Calculated properties

HSE06 gives PbH<sub>4</sub> (space group C2/c) (at 8 GPa) a density of states within about 0.2 eV of the Fermi level of 0.049 states/eV per atom.